Computed values

According to rev-vdW-DF2, adsorbed Al(C2H5)Cl2 on the Al-terminated γ-TiAl(110) surface has a smallest bond length between Al of the adsorbate and Ti of the surface of 2.82 Å, a minimum Al-Al bond length between adsorbate and surface of 2.91 Å, a smallest bond length between Cl of the adsorbate and Al of the surface of 2.35 Å, an intramolecular Al–C bond length of the adsorbed species of 1.99 Å, a C–C bond length in the adsorbate of 1.53 Å and an intramolecular Al–Cl bond length of the adsorbed species of 2.40 Å.